Calculated properties

HfZrO4 (space group Pc), Y on Zr's site next to a vacancy of O, polar orthorhombic phase, Hf and Zr in alternate (001) planes, charge 0, spin 1/2, on the O site with 1 Hf and 2 Zr at a mean 2.11 Å, about C1 symmetry, nucleus: O with 2 Hf at 2.04 to 2.13 Å and 1 Zr at 2.17 Å, 2.13 Å from the atom with the most spin | r²SCAN on HSE06 geometries (remark: in a test radical the isotropic part was over 25% off the all-electron value) | isotropic part of the ¹⁷O hyperfine tensor -9.22 MHz | uniaxial hyperfine constant b of the oxygen-17 nucleus (A∥ = a + 2b) -2.14 MHz
fluorinated monoclinic HfO2(-111) with a surface F density of 18.3 × 10¹⁴ cm⁻², surface Hf atom (bonded to 3 O and 4 F, and to S of the adsorbate; 2.1 Å below the adsorbate-free surface's top heavy atom) beside intact adsorbed H2S, 0.76 nm⁻² coverage | r²SCAN+rVV10 (remark: the surface is metastable, as it has a lower form; a bond of the surface opens) | min. Hf-O bond distance 1.95 angstrom | d_max(Hf–O) 2.27 angstrom | min. Hf-F bond distance 2.04 angstrom | d_max(Hf–F) 2.37 angstrom | surface–adsorbate Hf–S bond length 2.94 angstrom